Computed values

With r2SCAN+rVV10, we obtain for Pca2₁ ZrO2 with Mg on 3.12% and W on 3.12% of the cation sites (zero stress, single Zr30MgWO64 SQS, homogeneous polarization switching via the tetragonal phase) a transition-state cell volume normalised by the number of cation sites of 33.90 Å³ and a theoretical energy band gap (at the transition state) of 3.14 eV.
Calculations on polar orthorhombic ZrO2 (space group 29) with cation-site Nd at 6.25% and compensating O vacancies on 1.56% of the O sublattice ((001) epitaxial film, biaxial strain of 0%, alloy modelled by one Zr30Nd2O63 SQS, spatially uniform switching where the spacer layers turn polar and the polar layers turn into spacers) with r2SCAN+rVV10 (remark: 4f levels left out) yield a transition-state cell volume normalised by the number of cation sites of 34.52 Å³ and a theoretical energy band gap (at the transition state) of 3.96 eV.
Calculations on Pca2₁ Hf0.5Zr0.5O2 with Al on 3.12% and P on 3.12% of the cation sites (zero stress, single Hf15Zr15AlPO64 SQS, lowest-energy unconstrained switching path found, 32 f.u. reversed) with r2SCAN+rVV10 (remark: the saddle is unconfirmed) yield a transition-state cell volume normalised by the number of cation sites of 33.40 Å³ and a theoretical energy band gap (at the transition state) of 4.45 eV.
With r2SCAN+rVV10, we obtain for Sr-doped polar orthorhombic (Pca2_1) ZrO2 with Sr on 3.12% of cation sites, compensating vacancies on 1.56% and uncompensated vacancies on 3.12% of the O sites (stress-free, one Zr31SrO61 SQS, homogeneous ferroelectric reversal, oxygen shifting across the cation planes via the Pbcm phase) a transition-state cell volume normalised by the number of cation sites of 32.96 Å³ and a theoretical energy band gap (at the transition state) of 1.26 eV.
With r2SCAN+rVV10, we obtain for polar orthorhombic Hf0.5Zr0.5O2 (space group 29) with cation-site Be at 3.12% and compensating O vacancies on 1.56% of the O sublattice ((111) epitaxial film, biaxial strain of 0%, alloy modelled by one Zr16Hf15BeO63 SQS, spatially uniform switching by oxygen transit through the metal planes, via Pbcm) a transition-state cell volume normalised by the number of cation sites of 33.00 Å³ and a theoretical energy band gap (at the transition state) of 3.99 eV.
Calculations on Li-Ta co-doped wurtzite GaN with 4.17% Li and 4.17% Ta on the cation sites (zero stress, single Ga44Li2Ta2N48 SQS, lowest-energy unconstrained switching path found, 48 f.u. reversed) with r2SCAN+rVV10 yield a transition-state cell volume normalised by the number of cation sites of 23.45 Å³, a c/a ratio at the saddle point of 1.641 and a theoretical energy band gap (at the transition state) of 2.00 eV.
Calculations on polar orthorhombic Hf0.5Zr0.5O2 (space group 29) with cation-site Ba at 6.25% and compensating O vacancies on 3.12% of the O sublattice (+2% biaxial strain relative to the polar phase's (001) plane, lowest-energy orientation for this phase, one Hf15Zr15Ba2O62 SQS cell) with r2SCAN+rVV10 yield a unit-cell volume per cation site of 34.64 Å³ and a mean of the two in-plane normal stresses (positive in tension) of 3.8 GPa.
Calculations on wurtzite Zn0.67Mg0.33O with La on 4.17% of the cation sites and compensating vacancies on 2.08% of the cation sites (stress-free, one quasi-random Zn29Mg16La2O48 cell, uniform polarization reversal through the layered hexagonal structure) with r2SCAN+rVV10 yield a transition-state cell volume normalised by the number of cation sites of 23.09 Å³, a c/a ratio at the saddle point of 1.315 and a theoretical energy band gap (at the transition state) of 2.15 eV.
With r2SCAN+rVV10, we obtain for polar orthorhombic Hf0.5Zr0.5O2 (space group 29) with cation-site Mg at 6.25% and compensating O vacancies on 3.12% of the O sublattice ((111) epitaxial film, biaxial strain of +2%, alloy modelled by one Hf15Zr15Mg2O62 SQS, spatially uniform switching where the spacer layers turn polar and the polar layers turn into spacers) a transition-state cell volume normalised by the number of cation sites of 34.03 Å³ and a theoretical energy band gap (at the transition state) of 4.23 eV.
Calculations on polar orthorhombic HfO2 (space group 29) with cation-site Li at 6.25% and compensating O vacancies on 4.69% of the O sublattice (relaxed lattice parameters and positions (zero stress), one Hf30Li2O61 SQS, no configurational averaging) with r2SCAN+rVV10 yield a unit-cell volume per cation site of 33.11 Å³ and a mean polar displacement of the anions from their fluorite sites of 0.212 angstrom.
With r2SCAN+rVV10, we obtain for polar orthorhombic HfO2 (space group 29) with cation-site Gd at 6.25% and compensating O vacancies on 1.56% of the O sublattice (-2% biaxial strain relative to the polar phase's (111) plane, lowest-energy orientation for this phase, one Hf30Gd2O63 SQS cell) a unit-cell volume per cation site of 32.85 Å³ and a mean of the two in-plane normal stresses (positive in tension) of -8.1 GPa.
Calculations on Pca2₁ HfO2 with La on 3.12% and V on 3.12% of the cation sites (zero stress, single Hf30LaVO64 SQS, homogeneous polarization switching via the tetragonal phase) with r2SCAN+rVV10 (remark: the tetragonal structure is distorted) yield a transition-state cell volume normalised by the number of cation sites of 33.73 Å³ and a theoretical energy band gap (at the transition state) of 2.34 eV.